SrAg2PbGe in No. 44 by HISS → calculated band-gap energy 0.00 eV
CdHg5S4Te2 in P3m1 by PET-MAD-S 1.6+D3(BJ) (machine-learned potential) (remark: without LO-TO splitting) → maximum zone-center phonon frequency (no LO-TO splitting) 281 cm-1
Pt5GaP in No. 123, -4.5% uniaxial strain along [110] by r2SCAN → mean atomic volume 14.8 Å3/atom
GdRbO2 in R-3m by HSE06 → calculated band-gap energy 1.86 eV
Sc5FeS6 in No. 162 by PBEsol+SOC (remark: not the ground state) → net spin moment 0.17 μB/atom
Ta2VSi2C5 in P3m1 by r2SCAN → density of states within about 0.2 eV of the Fermi energy 0.383 states/eV per atom
Ba2AsCl in No. 166 by PBE0@PBE → calculated band-gap energy 2.41 eV
zinc-blende MgSe in F-43m, +1.2% biaxial strain in the (001) plane by r2SCAN (remark: without LO-TO splitting) → maximum zone-center phonon frequency (no LO-TO splitting) 273 cm-1
Sb4GaNAs4 in No. 82 by PET-OMAD-S (machine-learned potential) → mean atomic volume 23.7 Å3/atom
w-BN in P63mc, -0.5% biaxial strain in the (11-20) plane by r2SCAN → lattice strain Δd/d0 of the (11-20) planes 0.100 %
SrNiCl6 in No. 166 by PBEsol → C44 20.21 GPa, ν_VRH 0.272, polycrystalline P-wave velocity 3.091 km/s, polycrystalline transverse sound velocity 1.729 km/s, Debye temperature from elastic constants 201.0 K
MgZn5S2Se4 in No. 8 by PBEsol → heat of formation -0.81 eV per atom
InGaBP3 in No. 8 by r2SCAN → lowest optical-branch frequency at the BZ center (negative for an imaginary mode) 85.70 cm-1, mean κ_lat (T = 300 K) 26.18 W/m·K, lattice thermal conductivity (κxx + κyy + κzz)/3 at 300 K with one isotope per element 26.69 W/m·K
L12 TiPd3, +0.75% biaxial strain in the (111) plane by r²SCAN+rVV10 (remark: doubtful: the average over energy may be far from the value at the Fermi level itself, and can even change the other way) → density of states within about 0.2 eV of the Fermi energy 0.496 states/eV per atom
YNbO4 in Cmmm by LDA → electron effective mass 0.79 m_e
Cs2Li2TiTe4 in C222 by r2SCAN → calculated min. direct gap 1.588 eV
Cu2GeS4 in No. 121 by r2SCAN → heat of formation -0.30 eV per atom
Cs3RbAs4H4 in No. 1 by PBEsol (remark: doubtful: it relaxed to a cell whose proportions differ from the given one's by over 8%) → electron effective mass 0.41 m_e
Mg2Mn5STe6 in R3m, on the lattice of Mg2Zn5STe6 by r2SCAN → mean nearest-neighbour distance 2.619 Å, mean Mn-site bond distance (CN = 4) 2.652 Å
FeV2S6 in No. 12 by r²SCAN+D3(BJ) → mean atomic volume 16.9 Å3/atom
GaAl2PAs2 in No. 44 by PBEsol → mean atomic volume 22.0 Å3/atom
AuRhO2 in P63/mmc by PBEsol → lowest optical-branch frequency at the BZ center (negative for an imaginary mode) 45.70 cm-1
potassium aurate in No. 12 by TASK → hole conductivity effective mass (directional harmonic mean) 1.730 m_e, median optical excitation energy 7.412 eV
Sc2CuPdAl2 in C2/m by HISS → density of states within about 0.2 eV of the Fermi energy 0.410 states/eV per atom